α-cristobalite SiO2(101) with 4.9 single silanols per nm², reaction Zn-O-H* + AlMe3 → Zn-O-AlMe2* + CH4 (next cycle's ligand exchange; following O-H* + ZnMe2 → O-ZnMe* + CH4 and then O-ZnMe* + H2O → O-Zn(OH)* + CH4; the grafted Zn is bonded to one O and one OH of the surface), 1.63 nm² cell / transition-state theory on RPBE//r2SCAN+rVV10 (remark: r2SCAN+rVV10 missed its lab check on barriers) / log10 of the first-order rate constant in s⁻¹ for barrier crossing from the adsorbed state at 100 °C -0.4 / log10 of the first-order rate constant in s⁻¹ for barrier crossing from the adsorbed state at 200 °C 2.6 / log10 of the first-order rate constant in s⁻¹ for barrier crossing from the adsorbed state at 300 °C 4.6 / log10 of the first-order rate constant in s⁻¹ for barrier crossing from the adsorbed state at 400 °C 5.9
germanium, Cu_Ge, at the measured lattice, charge 0, spin 1/2, about Cs symmetry, nucleus: Ge with 1 Cu at 2.30 Å and 3 Ge at 2.45 Å, 2.3 Å from the atom with the most spin / r2SCAN on HSE06 geometries (remark: probably depends on the cell's size; sensitive to the k-mesh) / Voronoi atomic spin population ρ 0.003 electrons
a shorted capacitor of wurtzite Al0.67Sc0.33N (0001) between Ti-ended TiN(111) electrodes, 8 cation planes thick, ordered alloy with zigzag chains of the rarer cation, rock-salt TiN strained to fit the film, single domain, with In in place of all the outermost cations at its top interface / r2SCAN+rVV10 (remark: not checked against measurements; the electrode is strained by up to 5.6%; an interface reacted) / difference in electron barrier height averaged over both contacts (upward minus downward polarisation) -0.98 eV / [E(P↑) − E(P↓)]/A -1.80 J m⁻² / first-order offset voltage applied to the top electrode to make P_up and P_down equally stable 0.84 V
aqueous conversion of [Ce(C2O4)(H2O)7]⁺ (capped square antiprismatic, doublet, ligand bound by 2 carboxyl O) to [Ce(C2O4)(H2O)5]⁺ (capped trigonal prismatic, doublet, ligand bound by 2 carboxyl O), balanced by liquid water; ligand, in any protonation state: oxalate / LC-ωPBE-D3(BJ)/SMD//B3LYP-D4 with no outer waters (remark: not checked against measurements) / standard-state Gibbs free energy change (25 °C) -8.8 kJ/mol
iron monoaluminide (Pm-3m), tensile axis ∥ [111], all other σ_ij = 0 / RPBE / true tensile stress σ at ε = 15% 24.9 GPa
pentatitanium trisilicide (P63/mcm), Mn5Si3 prototype, fully relaxed shear in the (01-10)[2-1-10] slip system / r2SCAN / linear-elastic shear modulus 92 GPa
Mg monomer on Zr(0001) / PBEsol / shortest distance to an Zr atom at the most stable adsorption site 3.04 Å / z_ad − z_top(clean) at the lowest-energy site 2.35 Å / adatom local spin magnetic moment, magnitude, by Hirshfeld analysis at the energetically most favourable site 0.00 μB
Ge (Fd-3m) with S on 3.12% of the Ge sites (1.4×10²¹ cm⁻³), periodic array of neutral dopants, at the undoped r2SCAN lattice, no spin-orbit coupling, conduction band edge taken at L / r2SCAN (remark: not checked against measurements; the band edge that is followed isn't the host's outermost in this method) / calculated band gap of the pristine host 0.448 eV
amorphous HfF4, ligand transfer F* + SiHCl(CH3)2 → H* + SiFCl(CH3)2, which hands H to a top Hf atom (originally bonded to 6 F), 1.39 nm² cell / transition-state theory on r2SCAN+rVV10 (remark: this method missed its lab check on barriers; one site of one small amorphous model; the products lie above the transition state) / log10 of the rate in s⁻¹ at which a free site reacts over the barrier with the gas at 1 Torr, 150 °C -5.7 / log10 of the rate in s⁻¹ at which a free site reacts over the barrier with the gas at 1 Torr, 250 °C -4.7 / log10 of the rate in s⁻¹ at which a free site reacts over the barrier with the gas at 1 Torr, 350 °C -4.0 / log10 of the first-order rate constant in s⁻¹ for reaction of the adsorbed reactant at 150 °C -2.8 / log10 of the first-order rate constant in s⁻¹ for reaction of the adsorbed reactant at 250 °C 0.0 / log10 of the first-order rate constant in s⁻¹ for reaction of the adsorbed reactant at 350 °C 1.9
reaction Ir(hfac)(CO)2(g) + 5/2 H2(g) → Ir(s) + 2 CF3CHO(g) + 2 CO(g) + CH4(g), hfac: hexafluoroacetylacetonate / CCSD(T) with measured sublimation enthalpies / enthalpy change of the reaction at 298 K 0.51 eV
aqueous SiF3-CH2Si(OH)3 + HF reaction (Si-C cleavage, SiC or SiCO cluster model), 3 additional explicit water molecules, 1 M etchant, associative mechanism / ωB97M-V/C-PCM//B3LYP-D4 (remark: this method missed its lab check) / Gibbs free energy of the reactant complex relative to the separated reactants at 25 °C 23.4 kJ/mol / ΔG at 25 °C from the separated reactants to the first transition state (Si–F bond formation with hydrogen transfer) 38.3 kJ/mol / Gibbs free energy of the intermediate (adduct) relative to the separated reactants at 25 °C 23.0 kJ/mol / Gibbs energy of the second transition state relative to the separated reactants, Si–O forms, Si–C breaks and H transfer, 25 °C 143.3 kJ/mol / G(product complex) − G(separated reactants) at 25 °C -71.4 kJ/mol
NbF5(ads) → NbF4(ads) + F(ads) on Si-terminated NbSi2(10-12), CH3-precovered at 6.5 nm⁻², slab cell with a surface area of 1.53 nm² / harmonic transition-state theory on RPBE//rev-vdW-DF2 (remark: the surface itself rearranges; the layer rearranges into a higher form than its reference, and a lower one may exist; may include a further rebuilding of the surface; only an estimate, as no saddle converged; may be too fast, as any rise to the separated fragments isn't counted) / log10 of the reactive sticking probability at 300 °C, assuming no blocking by the layer -27.8
BF3/GaN(10-10) adsorption system with a bare substrate, molecular adsorbate, areal density 1.01 nm⁻² / HSE06-D3//r2SCAN+rVV10 (remark: not checked against measurements; partly dissociated, with a bond stretched by over 18%) / electronic adsorption energy ΔE_ads, exothermic negative -2.09 eV
interstitial O near the amorphous Al2O3/β-Ga2O3(-201) interface, 0.7 Å into the β-Ga2O3 from interface 1, bonded to 3 Ga at charge +1, bonded to 3 Ga at charge -2 / HSE06 (remark: one site in one model; the defect moves or rebonds away from this site; not converged with the cell's size; its depth differs with its charge; this method missed its lab check; includes rebonding) / configuration coordinate displacement ΔQ for the 0/-2 transition 16.3 amu^½ Å
the reaction HMe-amd* → Me-amd* + H* on Co(0001), HMe-amd: N,N'-dimethylacetamidine, Me-amd: N,N'-dimethylacetamidinate / RPBE//rev-vdW-DF2 / apparent activation barrier, referenced to the gas-phase reactant 0.52 eV
diamond cubic Si (Fd-3m), Au on Si's site next to interstitial F, in its lowest form at each charge / r2SCAN (remark: the spin is unsure) / relaxation volume ΔV_rel of the 0 charge state 16.1 Å3 / lower bound over defect orientations of the formation energy change per unit tensile biaxial strain in the (001) plane, defect charge 0 -127 meV/% / (dE_f/dε_∥)_max over orientations, (001) biaxial strain, tension positive, q = 0 -116 meV/% / lowest slope of formation energy vs. tensile strain among defect orientations, uniaxial stress along [110], charge 0 -112 meV/% / strain derivative of the defect formation energy for uniaxial stress along [110] (tensile strain positive), charge state 0, maximum over defect orientations -9 meV/%